## CaBe2N2 (space group I4/mcm)
DD-RSH-CAM results
theoretical band gap: 4.47 eV

## zinc(II) nitrate (Zn(NO3)2) (space group R-3)
r2SCAN+rVV10 results
theoretical band gap: 2.87 eV

## Tl4CuSe3 (space group R3m)
DFT (PBEsol) results
theoretical band gap: 0.00 eV

## Pb4CdTe5 (space group I4/m)
HSE06 hybrid DFT results
theoretical band gap: 0.41 eV

## PrPt4B (space group P6/mmm)
DFT (PBEsol) results
remark: 4f levels left out
theoretical band gap: 0.00 eV

## AlGeTe (space group R-3m)
HSE06 hybrid DFT results
theoretical band gap: 1.13 eV

## MgNiZnGe (space group F-43m)
r2SCAN meta-GGA results
theoretical band gap: 0.00 eV

## TlCaI3 (space group R-3)
HSE06 hybrid DFT results
theoretical band gap: 4.13 eV